Calculated properties

CaAu2Se2 in #164, with the lattice vectors of CaAg2Se2 | LDA | calculated Eg: 0.0 eV
ZrRhPdAg in #47 | PET-OMat-S (machine-learned potential) | lowest zone-center optical phonon frequency (negative if imaginary): 120.5 cm⁻¹
SnZrSe4 in #82 | PET-OMat-S (machine-learned potential) | bulk elastic modulus: 9 GPa
Ta2Mo3VC3 in #156 | r²SCAN+D3(BJ) | average volume per atom: 13 Å^3/atom